DFT-PBEsol gives Li3ClBr2 (Imm2) a mean electronic dielectric constant ε_∞ of 2.753 and a direction-averaged n(0) of 1.659.